[LAK on r2SCAN geometries] low-density a-InGaZnO4 (ρ = 5.24 g/cm³), O atom (bonded to 2 In and 1 Ga; to 3 In and 1 Ga without the defect; 3.40 Å from the defect) at an O vacancy (charge +2; the missing O was bonded to 1 In, 2 Ga and 1 Zn; nearest metals Ga at 1.9 Å, Ga at 2.0 Å, Zn at 2.1 Å, In at 2.5 Å and Zn at 3.7 Å) (remark: such values missed their lab check; a learned potential made the glass; includes a lasting rearrangement of the glass): quadrupole coupling C_Q of ¹⁷O = 4.50 MHz